compound  theory  remark  n-SBH [eV]  p-SBH [eV]
Cu2MgSiS4 (110) with a PtCoO2 (01-12) overlayer  r2SCAN+rVV10 with HSE06 band edges  this method failed a lab check: a barrier's change between two metals on one substrate  1.75  1.35
Y2SiO5 (20-1) with a Hf3Al3C5 (0001) overlayer  r2SCAN+rVV10 with HSE06 band edges  this method failed a lab check: a barrier's change between two metals on one substrate  1.66  4.90